Calculated properties

GaC4N2H4Cl3 [#15], hole carriers
functional: r2SCAN + spin-orbit coupling
Seebeck coefficient at 300 K and a carrier concentration of 1e+18 cm⁻³: 721 uV/K
Seebeck coefficient at 300 K and a carrier concentration of 1e+19 cm⁻³: 523 uV/K
Seebeck coefficient at 300 K and a carrier concentration of 1e+20 cm⁻³: 325 uV/K
Seebeck coefficient at 300 K and a carrier concentration of 1e+21 cm⁻³: 131 uV/K

TmIr3B2 [#191], electron carriers
functional: r2SCAN + spin-orbit coupling
remark: The undoped crystal's own electrons and holes change the coefficient by 10 μV/K or more up to 10²¹ per cm³ at 300 K, up to 10²¹ at 600 K and up to 10²¹ at 900 K, and the second set's often at heavier doping and lower temperature too. Those values hang on the overlap, and on giving electrons and holes the same relaxation time. r2SCAN can close a real gap. In the DFT code and without spin-orbit coupling, HSE06 gives these bands no gap
Seebeck coefficient at 300 K and a carrier concentration of 1e+18 cm⁻³: -11 uV/K
Seebeck coefficient at 300 K and a carrier concentration of 1e+19 cm⁻³: -11 uV/K
Seebeck coefficient at 300 K and a carrier concentration of 1e+20 cm⁻³: -11 uV/K
Seebeck coefficient at 300 K and a carrier concentration of 1e+21 cm⁻³: -13 uV/K

Ca3PbH2 [Cmcm], holes
functional: HSE06 + spin-orbit coupling
Seebeck coefficient at 300 K and a carrier concentration of 1e+18 cm⁻³: 396 uV/K
Seebeck coefficient at 300 K and a carrier concentration of 1e+19 cm⁻³: 211 uV/K
Seebeck coefficient at 300 K and a carrier concentration of 1e+20 cm⁻³: 69 uV/K
Seebeck coefficient at 300 K and a carrier concentration of 1e+21 cm⁻³: 51 uV/K

Cu2WO4 [P-1], electrons
functional: HSE06 + spin-orbit coupling
remark: The electrons are so heavy that they may hop rather than move in bands, which the calculation assumes
Seebeck coefficient at 300 K and a carrier concentration of 1e+18 cm⁻³: -702 uV/K
Seebeck coefficient at 300 K and a carrier concentration of 1e+19 cm⁻³: -504 uV/K
Seebeck coefficient at 300 K and a carrier concentration of 1e+20 cm⁻³: -307 uV/K
Seebeck coefficient at 300 K and a carrier concentration of 1e+21 cm⁻³: -117 uV/K